Computed values

Q: What does r²SCAN give for ScInO₃ (R3̄)?
A: The electron band mass is 0.45 m₀.

Task: estimate the revTPSS result for ordered In₀.₅Al₀.₅N (R3m) (ε_[0001] = -1.6%, uniaxial).
Answer: electron band mass 0.10 m₀

Q: What does vdW-DF2 give for calcium zirconium trioxide (CaZrO₃) (Cm)?
A: The electron band mass is 1.23 m₀.

Task: estimate the DFT-LDA result for ordered Ge₀.₁Si₀.₉ (I4̄) (remark: doubtful).
Answer: electron band mass 0.25 m₀

Q: What does GGA-PBE give for BaGa₂ZrO₆ (P4/mmm)?
A: The electron band mass is 0.63 m₀.

Task: estimate the r²SCAN result for AlPb2TaO6 (Pmm2) (remark: doubtful).
Answer: electron band mass 0.46 m₀

Q: What does GGA-PBEsol give for Al₄PSbAs₂ (I4̄) (+1.6% (110) biaxial strain) (remark: doubtful)?
A: The electron band mass is 0.29 m₀.

Q: What does revPBE give for PbMgFeH₆ (F4̄3m) (at 4 GPa)?
A: The electron band mass is 0.83 m₀.

Q: What does optB88-vdW give for aluminum orthoniobate (AlNbO₄) (P4̄m2) (at 4 GPa) (remark: doubtful)?
A: The electron band mass is 0.74 m₀.

Q: What does GGA-PBE give for elpasolite K₂NaYF₆?
A: The electron band mass is 0.56 m₀.

Task: estimate the r²SCAN result for cubic Ba2BiTaO6 (Fm-3m) (+3% uniaxial strain along [111]).
Answer: electron band mass 0.68 m₀

Task: estimate the GGA-PBE result for BaSrF₂Cl₂ (Imma) (ε_[010] = -0.5%, uniaxial).
Answer: electron band mass 0.59 m₀

Q: What does PBE+U give for titanium orthosilicate (TiSiO₄) (Cc) (remark: doubtful)?
A: The electron band mass is 4.91 m₀.

Q: What does rVV10+U give for Sr₂PbMnO₆ (P3̄m1) (remark: not the ground state)?
A: The electron band mass is 0.47 m₀.

Task: estimate the r²SCAN result for 14H-carborundum (P3m1).
Answer: electron band mass 0.46 m₀
Experimentally, SiC (α, wurtzite, P63mc) has an electron mass of 0.6 m_e.

Q: What does GGA-PBEsol give for MgZn₇S₆Se₂ (P3m1)?
A: The electron band mass is 0.16 m₀.

Task: estimate the GGA-PBE result for CuPt-ordered GaP₀.₅As₀.₅.
Answer: electron band mass 0.06 m₀

Q: What does AM05 give for Zn₃CdSn₂O₈ (Pm) (ε_[001] = -2.4%, uniaxial)?
A: The electron band mass is 0.16 m₀.

Task: estimate the r²SCAN result for ordered CdTe₀.₂₅S₀.₇₅ (P4̄3m).
Answer: electron band mass 0.13 m₀

Task: estimate the GGA-PBE result for ZrSi₅N₈ (I4̄) (remark: doubtful).
Answer: electron band mass 0.44 m₀

Task: estimate the GLLB-SC result for Zn3WN4 (P21).
Answer: electron band mass 1.21 m₀

Task: estimate the r²SCAN result for Ba₂BiNbO₆ (Amm2) (remark: doubtful).
Answer: electron band mass 3.77 m₀

Q: What does r²SCAN give for alpha-elemental boron (-1.6% (101̄0) biaxial strain)?
A: The electron band mass is 0.65 m₀.
In experiments on unstrained B (β-rhombohedral, R-3m), the electron mass is 4.5 m_e.

Task: estimate the DFT-LDA result for TiSiC2 (P-4m2).
Answer: electron band mass 0.49 m₀

Q: What does GGA-PBE give for Na5Sb5P6H2 (Cm) (+4.5% shear strain between [100] and [010])?
A: The electron band mass is 0.43 m₀.

Q: What does GLLB-SC give for ordered Cd₀.₅Zn₀.₅S (P3m1) (ε_[11̄00] = +0.75%, uniaxial)?
A: The electron band mass is 0.18 m₀.

Task: estimate the AM05 result for yttrium monoaluminate (YAlO₃) (R3̄c).
Answer: electron band mass 1.06 m₀

Task: estimate the GGA-PBEsol result for calcium gallium sulfide (CaGa₂S₄) (Cccm) (uniaxial ε_[100] = +1.5%, ε⊥ = 0).
Answer: electron band mass 0.46 m₀

Q: What does GGA-PBEsol give for Na₂YTe₂F (Cmmm)?
A: The electron band mass is 0.32 m₀.

Task: estimate the rev-vdW-DF2 result for Y₂CH₂ (I4̄m2).
Answer: electron band mass 1.57 m₀

Task: estimate the GGA-PBEsol result for B2TaNbO8 (I-4m2) (+1% uniaxial strain along [110]) (remark: doubtful: the result may have an error that comes from the set-up or the analysis).
Answer: electron band mass 3.64 m₀

Q: What does GGA-PBE give for Al₂GeSiO₇ (Cm)?
A: The electron band mass is 0.45 m₀.